Computed values

At the r2SCAN+rVV10 level, H2Ca2O3 (space group P-3m1) (+1.6% uniaxial strain along [11-20]) shows a median optical transition energy E_med of 10.37 eV, a ΔE vs. the undeformed cell of 0.935 meV atom⁻¹ and a uniaxial stress (tension positive) of 1.855 GPa. At the DFT-LDA level, trigonal Se (space group P3121) shows a median optical transition energy E_med of 3.321 eV. According to MVS, HfO2 (space group #205) has a median optical transition energy E_med of 9.824 eV. According to optPBE-vdW, TiGeO4 (space group #82) has a median optical transition energy E_med of 7.372 eV. At the r2SCAN meta-GGA level, BeHg3SeTe3 (space group #38) (at 3 GPa) shows a median optical transition energy E_med of 3.517 eV. At the DFT (PBEsol) level, cubic Bi2Sn2O7 (uniaxial [110] strain of +2%) shows a median optical transition energy E_med of 5.862 eV, a ΔE vs. the undeformed cell of 3.002 meV atom⁻¹ and a uniaxial stress (tension positive) of 3.710 GPa. According to r2SCAN meta-GGA, Cs4BiSbO5 (space group #8) has a median optical transition energy E_med of 7.720 eV. At the MS1 level, LaHfSbO6 (space group #149) (+1% biaxial strain parallel to (11-20), zero out-of-plane strain) shows a median optical transition energy E_med of 8.965 eV, a ΔE vs. the undeformed cell of 2.236 meV atom⁻¹ and a mean biaxial stress (tension positive) of 2.833 GPa.